Computed values

Task: estimate the r2SCAN result for Ca6Zn2O(10-4) surface in P21/c, #14 (remark: on (10−4), N next to Ca, H to O).
Answer: EFS(NH3 dissociation, adjacent fragments, r²SCAN) -0.24 eV

Task: estimate the r2SCAN result for Ta3Si2 in P4/mbm.
Answer: compression modulus 224 GPa